Computed values

crystal  space group  system  method  work function Φ [eV]  experimental value
(20-21) 4H-metallic silver surface  -  -  DFT (r2SCAN)  4.3  Ag (Fm-3m): work function = 4.3 eV (bulk)
(0001) Ni2Sb3 surface  P6_3/mmc  no spin  DFT (r2SCAN)  4.8  -
(110) B2 ScPt surface  -  -  DFT-PBEsol  3.7  -
(113) MgNiIn4 surface  P4/mmm  no spin  r2SCAN+rVV10  3.9  -
(221) Fe13Si2 surface  P-1  -  DFT (r2SCAN)  4.7  -
Ba2Zn  I4/mmm  (107) surface  r2SCAN+rVV10  2.5  -
(101) BaRhCd surface  Pnma  -  DFT (r2SCAN)  2.2  -
(021) Hf2ZnN surface  Cmcm  -  r2SCAN+rVV10  4.0  -
(101) Pd2SnBi surface  Pmmn  -  r2SCAN+rVV10  4.5  -
(101) Mg2Pd2Ga surface  C2/c  -  DFT (r2SCAN)  4.1  -
(116) Mg7Au2In surface  I4/mmm  -  r2SCAN+rVV10  3.9  -
(001) Nb5GaB2 surface  I4/mcm  -  DFT (r2SCAN)  4.6  -
(110) niobium iron antimonide half-Heusler surface  -  no spin  DFT (r2SCAN)  4.1  -
RbCd4As3  R-3m  (0001) surface  DFT (r2SCAN)  1.2  -
Fe6IrSi  P4/mmm  (312) surface  DFT (r2SCAN)  4.3  -
(221) Hf4O surface  Cmce  -  DFT (r2SCAN)  3.8  -